Computed values

PdCoSi4 in R-3m (at 1.5 GPa) was studied in DFT (r2SCAN), where its cell parameter a equals 3.853 Å, its unit-cell edge length c equals 19.49 Å, its theoretical density equals 5.523 g cm⁻³, its avg. NN distance r_NN equals 2.310 Å and its mean distance between the palladium site and the 8 closest atoms equals 2.462 Å.

Ba2Ag2PBi in P-6m2 (+1.5% biaxial strain in the (11-20) plane) was studied in DFT-PBEsol, where its cell parameter a equals 4.749 Å, its unit-cell edge length c equals 9.089 Å, its theoretical density equals 6.923 g cm⁻³, its avg. NN distance r_NN equals 2.950 Å, its shortest Ba nearest-neighbour distance equals 3.439 Å and its maximum distance from Ba to its first-shell neighbors equals 3.700 Å.

Within DFT-PBE, Sr2AlSbO6 in Fm-3m (at 20 GPa) is found to have a cell parameter a of 7.602 Å, a theoretical density of 6.349 g cm⁻³, an avg. NN distance r_NN of 2.032 Å, a shortest Sb nearest-neighbour distance of 1.944 Å, a maximum distance from Sb to its first-shell neighbors of 1.944 Å and a relative volume change of -9.791 %.

SiGe in P3m1 (-0.75% uniaxial strain along [0001]) was studied in DFT-PBEsol, where its cell parameter a equals 3.918 Å, its unit-cell edge length c equals 19.23 Å, its theoretical density equals 3.924 g cm⁻³, its avg. NN distance r_NN equals 2.387 Å, its shortest Si nearest-neighbour distance equals 2.357 Å and its maximum distance from Si to its first-shell neighbors equals 2.405 Å.

A sheet of WMo3S8 (+4.5% uniaxial strain along a shortest lattice vector) was studied in DFT (r2SCAN), where its cell parameter a equals 3.327 Å, its lattice constant b equals 10.90 Å, its avg. NN distance r_NN equals 2.392 Å, its thickness d from the bottommost to the topmost atom equals 3.077 Å, its shortest W nearest-neighbour distance equals 2.387 Å and its maximum distance from W to its first-shell neighbors equals 2.434 Å.

TiRu2IrO8 in P2/m (-0.8% uniaxial strain along [100]) was studied in DFT-PBE, where its cell parameter a equals 4.521 Å, its lattice constant b equals 3.115 Å, its unit-cell edge length c equals 9.174 Å, its theoretical density equals 7.328 g cm⁻³, its avg. NN distance r_NN equals 1.974 Å and its shortest Ru nearest-neighbour distance equals 1.961 Å.

Within DFT-PBEsol, Ta2O4S in C2/m is found to have a cell parameter a of 8.382 Å, a lattice constant b of 7.327 Å, a unit-cell edge length c of 5.954 Å, a theoretical density of 5.224 g cm⁻³, an avg. NN distance r_NN of 1.964 Å and a lattice angle β of the conventional cell of 127.2 degrees.

Within DFT-PBEsol, SnGe in R3m (+1.6% biaxial strain in the (0001) plane) is found to have a cell parameter a of 4.386 Å, a unit-cell edge length c of 52.85 Å, a theoretical density of 5.412 g cm⁻³, an avg. NN distance r_NN of 2.612 Å, a shortest Ge nearest-neighbour distance of 2.468 Å and a maximum distance from Ge to its first-shell neighbors of 2.675 Å.

PrTiO3 in R-3c (-2% biaxial strain in the (0001) plane) was studied in DFT-PBE, where its cell parameter a equals 5.471 Å, its unit-cell edge length c equals 13.82 Å, its theoretical density equals 6.582 g cm⁻³, its avg. NN distance r_NN equals 2.071 Å, its shortest Ti nearest-neighbour distance equals 1.975 Å and its maximum distance from Ti to its first-shell neighbors equals 1.975 Å.

IrMoO4 in Cmmm (at 15 GPa) was studied in DFT-PBE (remark: not the ground state), where its cell parameter a equals 6.344 Å, its lattice constant b equals 6.404 Å, its unit-cell edge length c equals 3.131 Å, its theoretical density equals 9.194 g cm⁻³, its avg. NN distance r_NN equals 1.950 Å and its shortest O nearest-neighbour distance equals 1.930 Å.

SrSnS3 in R3m was studied in rev-vdW-DF2, where its cell parameter a equals 4.056 Å, its unit-cell edge length c equals 25.40 Å, its theoretical density equals 4.165 g cm⁻³, its avg. NN distance r_NN equals 2.762 Å, its shortest Sr nearest-neighbour distance equals 2.821 Å and its maximum distance from Sr to its first-shell neighbors equals 3.098 Å.

Within DFT-PBEsol, In2GaAlO6 in Cm (-1% uniaxial strain along [010]) is found to have a cell parameter a of 12.19 Å, a lattice constant b of 3.096 Å, a unit-cell edge length c of 6.404 Å, a theoretical density of 6.046 g cm⁻³, an avg. NN distance r_NN of 1.932 Å and a shortest In nearest-neighbour distance of 1.992 Å.